Computed values

With r2SCAN-L, we obtain for Ca2Cu4SeS3 [Cm] (remark: doubtful: it includes the strain energy of another functional's geometry) a formation enthalpy of -1.02 eV/atom. Calculations on TiNb2Ru3 [P4/mmm] with HSEsol yield a mean density of states in a window of roughly ±0.2 eV centred on EF of 0.860 states/eV per atom.